Calculations on SiH₂Cl₂* → SiH₂Cl* + Cl* on Br-precovered, Si-terminated TaSi₂(101̄2) (7.9 Br/nm²) (slab area 1.53 × 10⁻¹⁴ cm² per cell) with r²SCAN+rVV10//rev-vdW-DF2 (remark: not checked against measurements; the surface itself rearranges; an adsorbed state may be short-lived; it may split as it lands; the layer rearranges into a lower form than its reference; the layer rearranges into a higher form than its reference, and a lower one may exist; the layer has a lower arrangement that the search missed; may include a further rebuilding of the surface) yield an energy change of the surface reaction, each species adsorbed on its own of 0.83 eV. Calculations on HI on Si-precovered (9.8 nm⁻²), Si-terminated NbSi₂(101̄2) (slab area 1.53 × 10⁻¹⁴ cm² per cell) with rev-vdW-DF2 (remark: an adsorbed state may be short-lived) yield a total net Bader charge summed over the adsorbate atoms of -0.02 e, a change in work function due to adsorption of -0.04 eV and a largest harmonic frequency of the adsorbed species of 2090 1/cm.